First-principles data

Pd2Ge3 in P6_3/mmc, #194 by rMS-RPBEl -> formation enthalpy -0.3 eV atom⁻¹
Hf3Zr2WN6 in P3m1, #156 by PBEsol -> average DOS within approximately ±0.4 eV of the Fermi level 0.363 states/eV per atom, VRH shear modulus G 144.6 GPa, Hill Young's modulus E_H 371.1 GPa, C11 513.0 GPa, C12 171.7 GPa, C13 168.0 GPa
NbZn2Ge in P4/mmm, #123 by PBEsol -> formation enthalpy -0.1 eV atom⁻¹
Co4PtAl5 in P4/mmm by SG4 -> average DOS within approximately ±0.2 eV of the Fermi level 0.355 states/eV per atom
Zr3W2 in I4/mmm, #139 by HSE06 -> VRH shear modulus G 31.94 GPa, Hill Young's modulus E_H 87.43 GPa, C11 185.9 GPa, C12 103.9 GPa, C13 90.58 GPa, C33 109.6 GPa
Co3Pd4Ni in Pmm2, #25, uniaxial strain ε = -0.5% along [010] by HSE12s -> average DOS within approximately ±0.2 eV of the Fermi level 0.330 states/eV per atom, degree of spin polarisation around E_F -38.11 %, maximum atom-resolved spin moment 2.654 μB
CsCl-type NiAl by SCAN -> average DOS within approximately ±0.2 eV of the Fermi level 0.400 states/eV per atom, mean magnitude of the group velocity on the Fermi surface 7.589 10⁵ m/s
C14H14N4O4 in P-1, +3% biaxial strain in the (001) plane by r2SCAN+D3(BJ) -> cell parameter a 4.773 Å, b 8.856 Å, length of lattice vector c 8.542 Å, calculated density 1.492 g cm⁻³, average nearest-neighbor distance ⟨d_NN⟩ 1.135 Å, minimum distance from N to its nearest neighbors 1.253 Å